DFT results

With r2SCAN+rVV10, we obtain for WF6 on a-Si3N4 with 4.3 NH2 and 4.3 NH per nm² (molecular adsorption, coverage 0.86 nm⁻²) (remark: partly dissociated, with a bond stretched by over 18%; one small patch, and a learned potential made the glass; the surface is metastable, as it has a lower form) a shortest W(adsorbate)-N(surface) bond length of 2.18 angstrom, a shortest F(adsorbate)-Si(surface) bond length of 1.81 angstrom, a shortest N-H···F hydrogen bond length, from surface H to acceptor F of 2.13 angstrom and a largest change in W-F bond length on adsorption of 0.427 angstrom.

With vdW-DF2, we obtain for WF6/TiN(100), clean surface (molecular adsorption, coverage 0.86 nm⁻²) a shortest W(adsorbate)-N(surface) bond length of 2.09 angstrom.